Computed values

Compound, Case, Method, Remark, "Segregation energy at the most stable site, relative to a substitutional site in bulk Rh (negative = favorable segregation) [eV]"
Cu at the Σ9 (114)[1-10] symmetric tilt grain boundary in fcc Rh, one solute atom per 1.23 nm², DFT-r2SCAN, this method missed its lab check, -0.25